DFT results

MACE-MPA-0 (machine-learned potential) predicts that rhombohedral magnesium aluminum gallium sulfide (Mg3AlGaS6) (R3m) has a Hill shear modulus of 17.15 GPa, a Hill-averaged Young's modulus of 46.77 GPa, a C11 of 82.45 GPa, a C12 of 46.23 GPa, a C13 of 41.09 GPa and a C33 of 91.15 GPa.
Stillinger-Weber (force field) predicts that rhombohedral Cd3HgS3Te (R3m) has a Hill shear modulus of 30.13 GPa, a Hill-averaged Young's modulus of 76.84 GPa, a C11 of 100.7 GPa, a C12 of 38.37 GPa, a C13 of 33.14 GPa and a C33 of 101.6 GPa.
MACE-MPA-0 (machine-learned potential) predicts that tetragonal BaPdGa3 intermetallic (I4mm) has a Hill shear modulus of 23.39 GPa, a Hill-averaged Young's modulus of 60.39 GPa, a C11 of 76.28 GPa, a C12 of 22.91 GPa, a C13 of 38.97 GPa and a C33 of 84.84 GPa.
MACE-MPA-0 (machine-learned potential) predicts that tetragonal WMo2Pt intermetallic (P42/mmc) has a Hill shear modulus of 87.81 GPa, a Hill-averaged Young's modulus of 242.2 GPa, a C11 of 497.5 GPa, a C12 of 237.6 GPa, a C13 of 248.3 GPa and a C33 of 540.3 GPa.
PET-OMat-S (machine-learned potential) gives cubic Co4MnFe3 intermetallic (Im-3m) a Hill shear modulus of 87.24 GPa, a Hill-averaged Young's modulus of 225.1 GPa, a maximum zone-centre phonon frequency ω_max of the modelled cell of 306.2 1/cm, an E_mix (ref. CoFe and CoMn, both Pm-3m) of -2.493 meV/atom, a ν_H of 0.290 and a longitudinal sound velocity v_l (polycrystalline) of 6.003 km s⁻¹.
PET-OMAD-S (machine-learned potential) predicts that TiMoPd (P4/nmm) has a Hill shear modulus of 69.35 GPa, a Hill-averaged Young's modulus of 184.7 GPa, a C11 of 264.9 GPa, a C12 of 157.2 GPa, a C13 of 141.7 GPa and a C33 of 241.9 GPa.
MACE-MPA-0 (machine-learned potential) predicts that PdNi4Zn5 (P4/mmm) (remark: doubtful: it relaxed to a cell whose proportions differ from the given one's by over 8%) has a Hill shear modulus of 39.52 GPa, a Hill-averaged Young's modulus of 108.2 GPa, a C11 of 146.4 GPa, a C12 of 132.6 GPa, a C13 of 131.9 GPa and a C33 of 155.6 GPa.
HSE06 gives tetragonal calcium tin nitride (CaSnN2) (I-42d) (remark: doubtful: the cell is unstable against strain in DFT) a Hill shear modulus of 32.97 GPa, a Hill-averaged Young's modulus of 88.18 GPa, a C11 of 237.8 GPa, a C12 of 69.11 GPa, a C13 of 88.73 GPa and a C33 of 71.35 GPa.
SevenNet-0 (machine-learned potential) predicts that rhombohedral magnesium copper arsenide (Mg2Cu3As) (R-3m) has a Hill shear modulus of 25.92 GPa, a Hill-averaged Young's modulus of 71.25 GPa, a C11 of 128.6 GPa, a C12 of 75.11 GPa, a C13 of 76.02 GPa and a C33 of 141.9 GPa.
PET-OMat-S (machine-learned potential) predicts that tetragonal Ti4TaCo3 intermetallic (P4/mmm) has a Hill shear modulus of 52.94 GPa, a Hill-averaged Young's modulus of 142.6 GPa, a C11 of 224.8 GPa, a C12 of 118.8 GPa, a C13 of 130.9 GPa and a C33 of 190.5 GPa.
rigid-ion Morse (force field) gives tetragonal Sr2SiO4 (strontium orthosilicate) (I4/mmm) a Hill shear modulus of 54.20 GPa, a Hill-averaged Young's modulus of 143.0 GPa, a C11 of 161.9 GPa, a C12 of 103.3 GPa, a C13 of 116.2 GPa and a C33 of 210.7 GPa.
LDA gives rhombohedral cesium indium chloride (CsInCl2) (R-3m) a Hill shear modulus of 7.66 GPa, a Hill-averaged Young's modulus of 20.71 GPa, a C11 of 35.80 GPa, a C12 of 17.29 GPa and a C13 of 21.07 GPa.
PET-OMAD-S (machine-learned potential) predicts that Rh2CuAl3 (P4/mmm) has a Hill shear modulus of 74.53 GPa, a Hill-averaged Young's modulus of 194.1 GPa, a C11 of 255.1 GPa, a C12 of 108.6 GPa, a C13 of 140.7 GPa and a C33 of 188.7 GPa.
PET-OMat-S (machine-learned potential) gives orthorhombic Ni5Tl intermetallic (Cmmm) a Hill shear modulus of 54.98 GPa, a Hill-averaged Young's modulus of 147.9 GPa, a ν_H of 0.345, a longitudinal sound velocity v_l (polycrystalline) of 4.603 km s⁻¹, a shear sound speed (polycrystalline) of 2.239 km s⁻¹ and an elastic Debye temperature θ_D of 322.2 K.
PBEsol gives Ta5VN6 (P-6) a Hill shear modulus of 189.7 GPa, a Hill-averaged Young's modulus of 474.6 GPa, a C11 of 544.7 GPa, a C12 of 225.7 GPa, a C13 of 157.1 GPa and a C33 of 695.5 GPa.
MACE-MPA-0 (machine-learned potential) gives cubic iridium germanide (IrGe) (P213) a Hill shear modulus of 48.45 GPa, a Hill-averaged Young's modulus of 135.1 GPa, a C11 of 283.4 GPa, a C12 of 179.0 GPa, a C44 of 46.09 GPa and a ν_H of 0.395.
MACE-MPA-0 (machine-learned potential) gives Co2PdAl3 (P4/mmm) a Hill shear modulus of 79.66 GPa, a Hill-averaged Young's modulus of 208.1 GPa, a C11 of 265.6 GPa, a C12 of 130.2 GPa, a C13 of 148.7 GPa and a C33 of 223.9 GPa.
PET-OMAD-S (machine-learned potential) gives HfZrSnC (P-6m2) a Hill shear modulus of 78.88 GPa, a Hill-averaged Young's modulus of 196.4 GPa, a C11 of 226.4 GPa, a C12 of 74.90 GPa, a C13 of 78.55 GPa and a C33 of 237.3 GPa.
PBEsol gives monoclinic Ba4AsBrCl4 (Cm) a Hill shear modulus of 11.93 GPa, a Hill-averaged Young's modulus of 30.71 GPa, a maximum zone-centre phonon frequency ω_max of the modelled cell of 186.4 1/cm, an E_mix (ref. Ba4AsBr5 and Ba4AsCl5, both Immm) of 2.991 meV/atom, a ν_H of 0.288 and a longitudinal sound velocity v_l (polycrystalline) of 3.189 km s⁻¹.
PET-OMAD-S (machine-learned potential) predicts that orthorhombic HfSn2GeO8 (Cmmm) has a Hill shear modulus of 87.05 GPa, a Hill-averaged Young's modulus of 228.3 GPa, a ν_H of 0.311, a longitudinal sound velocity v_l (polycrystalline) of 6.549 km s⁻¹, a shear sound speed (polycrystalline) of 3.429 km s⁻¹ and an elastic Debye temperature θ_D of 505.6 K.
MACE-MPA-0 (machine-learned potential) predicts that cubic CsPN2 (Fd-3m) has a Hill shear modulus of 119.6 GPa, a Hill-averaged Young's modulus of 279.5 GPa, a C11 of 254.5 GPa, a C12 of 83.42 GPa, a C44 of 149.8 GPa and a ν_H of 0.168.
PET-OMAD-S+D3(BJ) (machine-learned potential) predicts that rhombohedral TiP2S6 (R3) has a Hill shear modulus of 22.67 GPa, a Hill-averaged Young's modulus of 52.43 GPa, a C11 of 75.81 GPa, a C12 of 14.89 GPa, a C13 of 2.76 GPa and a C33 of 46.56 GPa.
PBEsol predicts that rhombohedral Ag2SnGeCl6 (R3) has a Hill shear modulus of 1.72 GPa, a Hill-averaged Young's modulus of 4.96 GPa, a C11 of 22.06 GPa, a C12 of 18.82 GPa and a C13 of 9.89 GPa.
PBEsol predicts that PdPt3Al8 (Pm-3m) has a Hill shear modulus of 32.64 GPa, a Hill-averaged Young's modulus of 90.61 GPa, a maximum zone-centre phonon frequency ω_max of the modelled cell of 324.1 1/cm, an E_mix (ref. PdAl2 and PtAl2, both Fm-3m) of 1.191 meV/atom, a ν_H of 0.388 and a longitudinal sound velocity v_l (polycrystalline) of 4.923 km s⁻¹.
PBEsol predicts that WMo2Cr (F-43m) has a Hill shear modulus of 127.0 GPa, a Hill-averaged Young's modulus of 332.1 GPa, a C11 of 506.6 GPa, a C12 of 177.2 GPa, a C44 of 106.7 GPa and a ν_H of 0.307.
PBEsol predicts that tetragonal Mg3BN3 (magnesium boron nitride) (P4/mmm) has a Hill shear modulus of 53.26 GPa, a Hill-averaged Young's modulus of 139.1 GPa, a C11 of 278.6 GPa, a C12 of 22.27 GPa and a C13 of 51.81 GPa.
SevenNet-l3i5 (machine-learned potential) predicts that CdAu2Sn (Pm) (remark: doubtful: it relaxed to a cell whose proportions differ from the given one's by over 8%) has a Hill shear modulus of 7.48 GPa, a Hill-averaged Young's modulus of 21.51 GPa, a ν_H of 0.438, a longitudinal sound velocity v_l (polycrystalline) of 2.421 km s⁻¹, a shear sound speed (polycrystalline) of 0.802 km s⁻¹ and an elastic Debye temperature θ_D of 96.49 K.
PET-OMat-S (machine-learned potential) gives trigonal Fe2In3 intermetallic (P-3m1) a Hill shear modulus of 19.49 GPa, a Hill-averaged Young's modulus of 53.43 GPa, a C11 of 96.06 GPa, a C12 of 83.21 GPa, a C13 of 28.21 GPa and a C33 of 148.9 GPa.
PBEsol predicts that trigonal rubidium cadmium bismuth fluoride (RbCdBiF6) (P312) has a Hill shear modulus of 8.70 GPa, a Hill-averaged Young's modulus of 23.17 GPa, a C11 of 50.84 GPa, a C12 of 33.59 GPa and a C13 of 15.77 GPa.
PET-MAD-S 1.6 (machine-learned potential) predicts that W2Mo2GeSi7 (P4mm) has a Hill shear modulus of 175.3 GPa, a Hill-averaged Young's modulus of 403.2 GPa, a C11 of 368.1 GPa, a C12 of 107.0 GPa, a C13 of 75.74 GPa and a C33 of 482.6 GPa.
PBEsol predicts that Ba2SrZn3O6 (C2) has a Hill shear modulus of 33.70 GPa, a Hill-averaged Young's modulus of 90.34 GPa, a maximum zone-centre phonon frequency ω_max of the modelled cell of 625.2 1/cm, an E_mix (ref. BaZnO2 and SrZnO2, both P3121) of 1.481 meV/atom, a ν_H of 0.340 and a longitudinal sound velocity v_l (polycrystalline) of 4.946 km s⁻¹.
SevenNet-0 (machine-learned potential) gives Li4OCl2 (I4/mmm) a Hill shear modulus of 20.67 GPa, a Hill-averaged Young's modulus of 52.88 GPa, a C11 of 65.72 GPa, a C12 of 19.26 GPa, a C13 of 29.13 GPa and a C33 of 76.03 GPa.